Simulation summary

OFR2 run on AlIn3N3As (space group Pm) finished: D(E) averaged from about 0.2 eV below to about 0.2 eV above EF = 0.094 states/eV per atom
MS2 run on TaS2 (space group R-3m) finished: D(E) averaged from about 0.2 eV below to about 0.2 eV above EF = 0.506 states/eV per atom, mean Fermi velocity ⟨vF⟩ = 5.249 10⁵ m/s
LDA run on TaFeRh6 (space group P4/mmm) finished: D(E) averaged from about 0.2 eV below to about 0.2 eV above EF = 0.758 states/eV per atom, spin polarization P close to the Fermi level = 18.00 %, maximum spin magnetic moment on a single atom = 2.847 Bohr magnetons
HISS run on PtCo3Pd (space group Imm2), at the lattice parameters of FeCo3Pd finished: D(E) averaged from about 0.2 eV below to about 0.2 eV above EF = 0.272 states/eV per atom, spin polarization P close to the Fermi level = -30.72 %, maximum spin magnetic moment on a single atom = 2.317 Bohr magnetons